Calculated properties

| Compound | Symmetry | System | Functional | Remark | Result |
|---|---|---|---|---|---|
| Cu2Al3 | P-3m1 | - | vdW-DF-cx | - | D(E) averaged from about 0.4 eV below to about 0.4 eV above EF 0.264 states/eV per atom |
| IrZnGa4 | I4/mcm | - | DFT-LDA | - | D(E) averaged from about 0.4 eV below to about 0.4 eV above EF 0.423 states/eV per atom |
| Ba2MoO4 | I4/mmm | - | DFT (PBEsol) | - | D(E) averaged from about 0.4 eV below to about 0.4 eV above EF 0.389 states/eV per atom |
| MoP | P-6m2 | F_P, 12.5% F | HSEsol | - | D(E) averaged from about 0.4 eV below to about 0.4 eV above EF 0.279 states/eV per atom |
| Ir2AuZn3 | Cmmm | - | r2SCAN+SOC | - | D(E) averaged from about 0.4 eV below to about 0.4 eV above EF 0.225 states/eV per atom |
| tetragonal spinel MnV2O4 | I41/amd | In_Mn, 1 in 4 | r2SCAN meta-GGA | not the ground state | D(E) averaged from about 0.4 eV below to about 0.4 eV above EF 0.422 states/eV per atom; spin polarization near the Fermi level 99.81 %; total spin magnetic moment of the cell 32 μ_B; maximum site-projected spin moment 4.166 μ_B |
| PdNiGe | P4/nmm | In_Pd, 25% In | HSE06 hybrid DFT | - | D(E) averaged from about 0.4 eV below to about 0.4 eV above EF 0.341 states/eV per atom |
| Ag2CuAlTe4 | C2 | - | DFT (PBEsol) | - | D(E) averaged from about 0.4 eV below to about 0.4 eV above EF 0.561 states/eV per atom |
| Sc4PSe2S | P2/m | - | HISS | - | D(E) averaged from about 0.4 eV below to about 0.4 eV above EF 0.347 states/eV per atom |
| BaMg6Ag2 | P4/mmm | In_Mg (site 2 of 3), 2.08% In | DFT (PBEsol) | - | D(E) averaged from about 0.4 eV below to about 0.4 eV above EF 0.498 states/eV per atom |
| L12 TiAl3 | Pm-3m | Ge substituting for Al, 1 in 24 | r2SCAN+rVV10 | - | D(E) averaged from about 0.4 eV below to about 0.4 eV above EF 0.527 states/eV per atom |
| HfNb2Mo3 | P4/mmm | Ta_Nb, 1 in 8 | HSE06 hybrid DFT | - | D(E) averaged from about 0.4 eV below to about 0.4 eV above EF 0.902 states/eV per atom |
| SrLa3Ti4O12 | Pmm2 | N substituting for O (site 2 of 6), 1 in 24 | HSE12 | - | D(E) averaged from about 0.4 eV below to about 0.4 eV above EF 0.211 states/eV per atom |
| ZnC | P63/mmc | Ga_Zn, 6.25% Ga | r2SCAN+D3(BJ) | - | D(E) averaged from about 0.4 eV below to about 0.4 eV above EF 0.132 states/eV per atom |
| Zr2InN MAX phase | - | - | r2SCAN+D3(BJ) | - | D(E) averaged from about 0.4 eV below to about 0.4 eV above EF 0.381 states/eV per atom |
| GaAl2N2As | P1 | neutral Al vacancy (next to 1 N), 24-atom cell | HSE06 hybrid DFT | - | D(E) averaged from about 0.4 eV below to about 0.4 eV above EF 0.115 states/eV per atom |